{"formula": "trigonal intermetallic La4Au2Ag3", "sg": "P-3m1, trigonal", "case": "(11-20) facet, 10.2 Å slab", "xc": "HSE06", "workfunction [eV]": 3.0}